{"formula": "Ta5C2N3", "sg": "Cm", "case": "Nb substituting for Ta (site 5 of 5), 1 in 15", "xc": "GGA-PBEsol", "density of states within about 0.4 eV of the Fermi level [states/eV per atom]": 0.450}
{"formula": "Sc3Zn7Ga2", "sg": "C2/m", "case": "Ge substituting for Ga, 1 in 6", "xc": "HSE", "density of states within about 0.4 eV of the Fermi level [states/eV per atom]": 0.469}